Co substituting on the Si site at the (211) twin interface in C11b-type WSi2 (Si substitutional site, 1.2 Å off the boundary plane, 1 solute/0.85 nm²) was studied in r²SCAN (remark: not checked against measurements; may not be fully relaxed), where its segregation energy from a substitutional site in bulk WSi2 (negative if bound) equals -0.59 eV. Within r²SCAN, As_Si substitutional defect at the coincidence-site interface of tetragonal-phase WSi2(110) and Ta-terminated WC-structured TaN(0001) (solute on the most compressed Si site, one per 0.71 nm², 4:9 cell match, 0.2° rotation, TaN strain 3.1% and 2.3%) (remark: not checked against measurements; an idealized interface, with no sites tried inside the TaN) is found to have a segregation energy from a substitutional site in bulk WSi2 (negative if bound) of 0.01 eV.